revPBE predicts that hexagonal iron monosilicide (P6/mmm) has a density of states within about 0.2 eV of the Fermi level of 0.692 states/eV per atom, a spin polarisation near the Fermi level of -61.26 % and a largest spin moment on one atom of 1.261 μB.
DFT (r2SCAN) gives trigonal TiCrAlC (P-3m1) (-2% biaxial strain parallel to (0001)) a density of states within about 0.2 eV of the Fermi level of 0.455 states/eV per atom.